Calculated properties

With r2SCAN meta-GGA, we obtain for Ba2TiO4 [P6222] an ε<sub>misfit</sub> on Si(111) (best match with symmetry retained) of 0.5 %, a minimum coincidence cell area A<sub>min</sub> on Si(111) (misfit ≤ 2%) of 39 Å², a misfit strain ε on Si(111) (optimal simple match with symmetry preserved) of 0.5 % and a misfit strain for the best simple lattice match to Si(111) of 0.5 %.